First-principles data

crystal; symmetry; case; method; calculated E_gap [eV]
AlB5N6; No. 156; -2% uniaxial deformation along [1-100]; HSE06@PBE; 4.43
ordered In0.5Al0.5Sb; No. 156; +1% uniaxial deformation along [11-20]; PBEsol+D3(BJ); 0.26